DFT results

- Ni16CuGa15 [Fm-3m]: DFT (r2SCAN) modulus of elasticity in shear 49 GPa, Young's modulus (Y) 134 GPa
- ThCu2P2 [P-3m1]: DFT (r2SCAN) modulus of elasticity in shear 44 GPa, Young's modulus (Y) 117 GPa
- Mn3Nb8O16 [P-1]: DFT (r2SCAN) modulus of elasticity in shear 56 GPa, Young's modulus (Y) 147 GPa
- DyRh2Ge2 [I4/mmm]: DFT (r2SCAN) modulus of elasticity in shear 72 GPa, Young's modulus (Y) 185 GPa
- Mo3Ni20B6 [Fm-3m]: DFT (r2SCAN) modulus of elasticity in shear 107 GPa, Young's modulus (Y) 283 GPa
- GeAsSe [Pnna]: r2SCAN+rVV10 modulus of elasticity in shear 17 GPa, Young's modulus (Y) 43 GPa
- CdAlSbTe [Pmn21]: r2SCAN+rVV10 modulus of elasticity in shear 21 GPa, Young's modulus (Y) 55 GPa
- KSbO3 [R-3]: DFT (r2SCAN) modulus of elasticity in shear 37 GPa, Young's modulus (Y) 95 GPa
- Rb3VTeSe3 [Pnma]: r2SCAN+rVV10 modulus of elasticity in shear 7 GPa, Young's modulus (Y) 19 GPa
- Mn15Ni47BeB [Imm2]: DFT (PBEsol) modulus of elasticity in shear 100 GPa, Young's modulus (Y) 258 GPa
- Y8GeSi7 [C2]: DFT (r2SCAN) modulus of elasticity in shear 69 GPa, Young's modulus (Y) 166 GPa
- YBi2Cu2O4 [I4/mmm]: r2SCAN+rVV10 modulus of elasticity in shear 25 GPa, Young's modulus (Y) 67 GPa
- NaMgSbO4 [I-42d]: DFT (r2SCAN) modulus of elasticity in shear 57 GPa, Young's modulus (Y) 148 GPa
- LiTlMg2Zn4S8 [P-4]: r2SCAN+rVV10 modulus of elasticity in shear 25 GPa, Young's modulus (Y) 66 GPa
- Mg7Ge9O24 [P2]: DFT (r2SCAN) modulus of elasticity in shear 60 GPa, Young's modulus (Y) 152 GPa
- CoHPO3·H2O [Ama2]: r2SCAN+U+rVV10 modulus of elasticity in shear 11 GPa, Young's modulus (Y) 29 GPa
- AlPoI [Pmn21]: r2SCAN+rVV10 modulus of elasticity in shear 9 GPa, Young's modulus (Y) 22 GPa
- Na4Mg4CoBi3 [C2/m]: DFT (r2SCAN) modulus of elasticity in shear 13 GPa, Young's modulus (Y) 32 GPa
- Ba3RuO6 [P21/c]: r2SCAN+rVV10 modulus of elasticity in shear 20 GPa, Young's modulus (Y) 57 GPa
- Ni4GaGeSi2 [Pm]: r2SCAN+rVV10 modulus of elasticity in shear 74 GPa, Young's modulus (Y) 193 GPa
- Sb4Si3O12 [I-43d]: DFT (r2SCAN) modulus of elasticity in shear 46 GPa, Young's modulus (Y) 98 GPa
- orthorhombic CrB: DFT (r2SCAN) modulus of elasticity in shear 239 GPa, Young's modulus (Y) 560 GPa
- Mn3Si2O(PO4)6 [R-3c]: r2SCAN+U modulus of elasticity in shear 56 GPa, Young's modulus (Y) 131 GPa
- Ca3Dy2O6 [C2/m]: DFT (r2SCAN) modulus of elasticity in shear 66 GPa, Young's modulus (Y) 164 GPa
- Sr4MgSiTe2Se [P4/nmm]: r2SCAN+rVV10 modulus of elasticity in shear 27 GPa, Young's modulus (Y) 65 GPa
- ordered Mg0.5Cd0.5Se [I-42d]: r2SCAN+rVV10 modulus of elasticity in shear 16 GPa, Young's modulus (Y) 43 GPa
- Ti3NbO6 [R3]: DFT (r2SCAN) modulus of elasticity in shear 73 GPa, Young's modulus (Y) 198 GPa
- BaMg2PtCu [P4/nmm]: DFT (r2SCAN) modulus of elasticity in shear 15 GPa, Young's modulus (Y) 40 GPa
- YZr2O5Cl [P21/c]: r2SCAN+rVV10 modulus of elasticity in shear 58 GPa, Young's modulus (Y) 142 GPa
- BaMg3ZnTe5 [P213]: DFT (r2SCAN) modulus of elasticity in shear 13 GPa, Young's modulus (Y) 34 GPa
- Mg7Be16N15 [P-31m]: DFT (r2SCAN) modulus of elasticity in shear 153 GPa, Young's modulus (Y) 362 GPa
- Co2TeO6 [P-31m]: r2SCAN+U+rVV10 modulus of elasticity in shear 54 GPa, Young's modulus (Y) 133 GPa